Compound  Case  Method  Piezoelectrically stiffened longitudinal sound velocity along the c axis [km s⁻¹]
wurtzite AlN with Hf on 12.5% of the cation sites and compensating vacancies on 4.17% of the cation sites  stress-free, one quasi-random Al40Hf6N48 cell  PBEsol  8.03